Calculated properties

| crystal | space group | system | functional | remark | density of states N(E) averaged over approximately EF ± 0.4 eV [states/eV per atom] |
|---|---|---|---|---|---|
| TiRhCu4 | F-43m, no. 216 | - | optB88-vdW | doubtful: the average over energy may be far from the value at the Fermi level itself, and can even change the other way | 0.651 |
| Ba2Pt2InSnGe4 | P4mm, no. 99 | periodic 1/1 multilayer | rMGGAC | - | 0.333 |
| HfZrCoNi | Amm2, no. 38 | - | r2SCAN+rVV10 | - | 0.739 |
| TiNb2 | Cmcm, no. 63 | - | DFT (r2SCAN) | - | 1.412 |
| FeNi4Pt | Amm2, no. 38 | - | DFT (PBEsol) | doubtful | 1.023 |
| Li2LaYCu4P4 | P-3m1 | 1 + 1 superlattice | DFT (LDA) | - | 0.105 |
| HfTiCo2B6 | C2/m, no. 12 | periodic 2/2 multilayer | HISS | - | 0.124 |
| TaPd2Ni | I4/mmm, no. 139 | - | DFT (r2SCAN) | - | 0.427 |